Computed values

[r2SCAN+rVV10] La1 O3 Y1 [No. 12] (remark: doubtful: the cell and its end members may not have kept one structure): E_mix (ref. La2O3 and Y2O3, both P-3m1) = 29.19 meV/atom